r2SCAN run on SrCaPb4O10 in P1 finished: D_calc = 7.624 g/cm3, mean NN distance = 2.158 angstrom, lattice parameter a = 5.704 angstrom, unit-cell parameter b = 6.459 angstrom, unit-cell edge length c = 7.766 angstrom, mean first-shell distance at the Pb site = 2.159 angstrom